Simulation summary

At the rev-vdW-DF2 level, an ordered monolayer of the thiol C18H38S (R-SH → RS* + ½ H2, R = octadecyl) on bare Rh(111) surface (Γ = 4.02 molecules nm⁻², 1/cell) (remark: this kind of calculation missed its lab check) shows a monolayer thickness (from the uncoated surface's top atom to the molecules', not counting H) of 17.8 Å. According to RPBE//r2SCAN+rVV10, the removal of one surface atom as SiF4(g) on rearranged F-bearing amorphous SiO2 surface at an adsorbed HF coverage of 5.5 nm⁻² (simulation cell with a 1.45 nm² cross-section parallel to the surface) (remark: not checked against measurements; a rebuilt layer, which a real surface needn't reach; an upper bound; one patch of a glass that a learned potential made) has a removal energy (at the easiest site found, with any ligands taken from the surface) of 0.20 eV. At the ωB97X-D3(BJ) level, gaseous SeH(OEt)⁻ (doublet, anion of: ethoxohydridoselenium) shows a Hirshfeld charge on the Se atom of -0.42 e, a Hirshfeld charge on the lone H on the central Se of -0.01 e, a Hirshfeld charge on the ethoxo ligand of -0.57 e, a Hirshfeld spin population on the Se atom of 0.56, a Hirshfeld spin population on the lone H on the central Se of 0.01 and a Hirshfeld spin population on the ethoxo ligand of 0.42. At the PBEsol level, ZB Al0.75Sc0.25N containing 8.33% lutetium (cation basis) (fully relaxed Al32Sc12Lu4N48 supercell, one special quasi-random structure) (remark: not checked against measurements) shows a lattice constant a of 4.551 Å. At the optB88-vdW//rev-vdW-DF2 level, Mo(NH2)Cl* dissociation to Mo(NH2)* and Cl* on the Mo/N termination of β-Mo2N(001) (remark: the same calculation in rev-vdW-DF2 missed its lab check; the program warned about an electronic state) shows an activation barrier from the adsorbed reactant of 0.77 eV. According to r2SCAN+rVV10//rev-vdW-DF2, Si2H6 on F-precovered Ir(111) (13.6 F/nm²) (1.03 nm² of surface per periodic cell) (remark: the same calculation in rev-vdW-DF2 missed its lab check on clean surfaces; an adsorbed state may be short-lived; it may split as it lands) has an adsorption energy (negative if bound) of -3.04 eV. According to PBE0-D3(BJ), the gas-phase reaction Hf(iBu)Cl3 → HfCl3 + iBu has a Hf-C distance to the leaving ligand in the reactant of 2.150 Å, a total Wiberg-Mayer bond order to the leaving ligand of 0.89, a relaxed force constant of the bond that breaks of 232 N/m, a Bader charge on the leaving ligand in the reactant of -0.45 e and an electronic dissociation energy to unrelaxed fragments of 364 kJ/mol. At the detailed balance with unit sticking on optB88-vdW//rev-vdW-DF2 level, cyclo-CH2CH2CH2CH2CH2 adsorbed on the Hf/N-terminated HfN(100) surface (remark: the same calculation in rev-vdW-DF2 missed its lab check on binding energies; the program warned about an electronic state) shows a log10 of the desorption rate constant in s⁻¹ (200 °C) of 9.8, a log10 of the desorption rate constant in s⁻¹ (300 °C) of 10.8 and a log10 of the desorption rate constant in s⁻¹ (400 °C) of 11.4. At the scalar-relativistic r2SCAN level, an isolated system of one neutral aluminum atom and one neutral rubidium atom (lowest state identified, spin-unrestricted SCF) (remark: spin-contaminated, so the true ground state's may differ) shows a net number of unpaired spins (0.7 Å apart) of 0.00 and a net number of unpaired spins (0.8 Å apart) of 0.00. At the DD-RSH-CAM level, substitutional copper on the aluminum site (Cu_Al) in YAl3N4 [Cm, #8] (alloy with ordered site occupancy, 2a crystallographic site with 4 adjacent nitrogen atoms, 1.96 Å away on average) shows a distance from the Cu atom to its nearest neighbour, N (charge +4) of 1.90 Å, a displacement of the Cu atom from the lattice site (charge +4) of 0.87 Å, a distance from the Cu atom to its nearest neighbour, N (charge +3) of 1.89 Å, a displacement of the Cu atom from the lattice site (charge +3) of 0.74 Å, a distance from the Cu atom to its nearest neighbour, N (charge -1) of 1.97 Å and a displacement of the Cu atom from the lattice site (charge -1) of 0.46 Å. At the r2SCAN+rVV10 level, a surface Cl atom (bonded to Si; 1.1 Å below the adsorbate-free surface's top heavy atom) beside intact adsorbed imidazole on Cl/Si(100)-(2×1) (1 ML, one Cl per dimer atom) (0.85 nm⁻² coverage) (remark: a bond of the surface opens) shows a bond length Cl-Si of 2.52 Å. At the optB88-vdW//rev-vdW-DF2 level, layer of H adatoms on the (0001) surface of Ti5Si3 with mixed Si-Ti termination (1.44 nm² of surface per periodic cell) (remark: not checked against measurements) shows a mean formation energy per adsorbate (2.1 per nm², against H2(g)) of -1.33 eV and a mean formation energy per adsorbate (4.2 per nm², against H2(g)) of -0.94 eV. According to rev-vdW-DF2, the reaction star-C4* → CCC* + C* on Co/Si-terminated CoSi(100) (star-C4: three bare carbon atoms around a fourth) (remark: this method missed its lab check) has an activation barrier from the adsorbed reactant of 1.50 eV. According to r²SCAN, an O atom (bonded to 3 In and 1 Zn at 2.09 to 2.16 Å) in In-Ga-Zn oxide (amorphous, 3:1:2 metal atomic ratio) (quenched, defect-free, sample ID 7) (remark: such values missed their lab check; a learned potential made the glass) has a quadrupole coupling C_Q of ¹⁷O of 3.03 MHz and a field-gradient asymmetry η of 0.59. At the rev-vdW-DF2 level, the elementary step NCCN* → 2CN* on the Ru(0001) surface (remark: not checked against measurements) shows a reaction energy (each species adsorbed separately) of -1.17 eV. At the a collision-limit estimate on ωB97M-V//PBE0-D3(BJ) level, the gas-phase reaction In(NiPr2)3 → In(NiPr2)2 + NiPr2 (remark: not checked against measurements) shows a log10 of an upper bound on the high-pressure rate constant in s⁻¹ (200 °C) of -4.5, a log10 of an upper bound on the high-pressure rate constant in s⁻¹ (300 °C) of 0.0 and a log10 of an upper bound on the high-pressure rate constant in s⁻¹ (400 °C) of 3.1. At the r2SCAN+rVV10 level, a C atom (bonded to 3 H and N; one of 8 alike) of intact adsorbed Sn(NMe2)4 on bare CoSi2(111), ending in a Si-Co-Si trilayer (coverage 0.91 per nm²) (remark: partly dissociated, with a bond stretched by over 18%; at best metastable, as a reacted form is lower) shows a shortest bond length C-H of 1.09 Å, a longest bond length C-H of 1.10 Å, a bond length C-N of 1.46 Å and a height above the adsorbate-free surface's top heavy atom of 2.5 Å. At the PBEsol ΔSCF on r2SCAN+rVV10 geometries level, a C atom (bonded to 3 C; the lower in binding energy of 2 such) of gaseous 2,4-dimethyl-1,3-pentadiene (Hdmpd) (isolated, in vacuum) shows a core-level C 1s binding energy (from the vacuum level, calibrated to one measured line) of 290.36 eV and a core-level C 1s binding-energy shift (relative to C bonded to 4 H in gaseous CH4) of -0.48 eV. According to HSE06 on r2SCAN geometries, an In atom (neighbours O at 2.11, 2.14, 2.14, 2.16 and 2.43 Å; H at 1.89 Å; nearest metal In at 3.23 Å; 1.89 Å from the defect) at interstitial H (charge -1; as H on metal; nearest metals In at 1.9 Å, In at 1.9 Å, In at 2.6 Å, In at 2.6 Å and In at 3.8 Å) in In2O3 (amorphous) (remark: such values missed their lab check, which had only other elements; a learned potential made the glass; usually not the lowest form at this charge) has a quadrupole coupling C_Q of ¹¹⁵In of 213 MHz and a field-gradient asymmetry η of 0.49. According to PW6B95-D3(BJ)//ωB97X-D3(BJ), the gas-phase ligand exchange Cu(Me-amd) + BH3 → CuH + BH2N(C(CH3)(NCH3))(CH3) (Me-amd: N,N'-dimethylacetamidinate) (remark: not checked against measurements) has a transition-state enthalpy at 298 K (relative to the separated reactants, singlet path, step 2 of 2) of -227.1 kJ/mol. At the r2SCAN+rVV10 level, anatase TiO2 with 1 Be for Ti and 2 F for O in 16 formula units (lowest arrangement found, stress-free, space group P1, the ideal anatase cell's axes a ≤ b) (remark: not checked against measurements; the cell is polar, so this may be a frozen ferroelectric's response; includes local shifts around the defects) shows an ionic polarization from formal charges of 4.7 μC/cm². At the r2SCAN-D4//ωB97X-D3(BJ) level, the gas-phase dissociative ionization e⁻ + Ru(cod)(CO)3 → Ru(CO)3 + cod⁺ + 2 e⁻ (cod: 1,5-cyclooctadiene) (remark: not checked against measurements) shows a thermochemical threshold energy at 0 K of 10.76 eV. According to RPBE on rescaled r2SCAN geometries, a free-standing 1.33 nm diameter [111] nanowire of RhAl [Pm-3m, #221] (54 atoms per unit cell, composition Al27Rh27) (remark: this method missed its lab check on elements' work functions) has a work function of 4.48 eV. At the RPBE on r2SCAN+rVV10 geometries level, a short-circuited Mo(110)/Hf0.5Zr0.5O2(001)/Mo(110) capacitor with a polar Pca2_1 film (8-cation-plane ordered alloy film, Mo (bcc) strained to match, abrupt contacts, down-polarized single-domain state, P vs. cubic fluorite, top contact with 1/2 added F per terminal cation) (remark: not checked against measurements; includes any change in the interface's reconstruction) shows an energy change from the stoichiometric interface (relative to F2 at 0 K, uncorrected) of -3.55 eV per F added. According to r²SCAN, nitrogen vacancy near the SiO2/GaN(1-100) interface (6.2 Å from interface 2 on the GaN side, site with 4 Ga neighbors) (remark: one site in one model; shallow levels aren't counted) has a stable charge with the Fermi level at the VBM of GaN of 1 e and a stable charge with the Fermi level at the CBM of GaN of 0.00 e. According to PBEsol + Boltzmann transport, α-LiBi (remark: the same calculation in r2SCAN missed its lab check) has a phonon-limited resistivity at 673 K (along a) of 17.3 μΩ cm, a phonon-limited resistivity at 673 K (along c) of 44.7 μΩ cm and a phonon-limited resistivity at 673 K (averaged over directions) of 21.7 μΩ cm. At the rev-vdW-DF2 level, solid Gd(C12H22NO2)3 (C12H22NO2 has SMILES CCC(C=C([O-])C(C)(C)C)=NCCOC) (P-1 molecular solid, 2 f.u. in each primitive cell, hypothetical packing borrowed from the analogous neodymium compound) shows a density of 1.352 g/cm³. At the one-shot HSE06 on r2SCAN+rVV10 orbitals and geometries level, a free-standing (01-11) film of 8 cation layers cut from hexagonal (P-3m1) La2O3 (indices in the a, b, c = 3.9, 3.9, 6.1 Å setting, adsorbate-free) (remark: this method missed its lab check; the k-mesh can miss a band edge) shows an ionisation energy (from the bulk band edge, mean of both faces) of 5.96 eV. At the r²SCAN level, a Zn atom (bonded to 4 O; 2.49 Å from the defect) at interstitial H (charge -1; as a hydroxyl; nearest metals Zn at 2.5 Å, Ga at 2.6 Å, Zn at 2.6 Å, Zn at 2.6 Å and Zn at 2.6 Å) in non-crystalline Ga-Zn oxide of metal composition Ga:Zn = 1:1 (remark: not checked against measurements; a learned potential made the glass; it may ionize in a larger cell; metals trap two of the electrons, and in HSE06 such forms are almost never as stable as charge +1; includes a lasting rearrangement of the glass; without the cell's charged background, about 0.2 eV higher per unit of positive charge; with the core hole its sign may differ) shows an initial-state Zn 1s binding-energy shift (relative to its element's mean in the defect-free film) of 0.07 eV and an initial-state Zn 1s binding-energy shift (relative to the same atom without the defect) of -0.02 eV. At the HSE06 on r2SCAN geometries level, an extra In atom in amorphous SiOCN with 11% H (charge +3, Fermi level at mid-gap, mean over cells' lowest sites) (remark: not checked against measurements; the glass is a bond-switching model; the glass settled further in some cells) shows a solution energy (against a free In atom) of 4.32 eV. At the HSE06+D3(BJ)//r2SCAN+rVV10 level, Au_6/1T-HfS2 (monolayer) (adsorption only, no surface reaction) (remark: the same calculation in r2SCAN+rVV10 missed its lab check; the flat form isn't level) shows an energy of the heaped or upright form less the flat-lying form of 0.23 eV. At the PBEsol level, NiHg4 [Im-3m] (r2SCAN structure) shows a ballistic conductance per area (across the (001) plane) of 0.281 ×10¹⁵ S/m², a ballistic conductance per area (across the (110) plane) of 0.299 ×10¹⁵ S/m² and a ballistic conductance per area (across the (111) plane) of 0.316 ×10¹⁵ S/m².